Computed values

r2SCAN+rVV10 predicts that a C atom (in C7H6O; bonded to H and 2 C; one of 5 alike) of reacted benzaldehyde (inserted into a surface Si-O bond) on surface of dried amorphous SiO2, with exposed Si atoms under strain and 1.4 free OH per square nanometre (adsorbed at an areal density of 0.69/nm²) (remark: one small patch, and a learned potential made the glass; the surface is metastable, as it has a lower form; other products may be lower) has a bond distance R(C–H) of 1.08 angstrom, a bonded C–C distance of 1.39 angstrom and a Δz above the uppermost heavy atom of the adsorbate-free surface of 0.9 angstrom.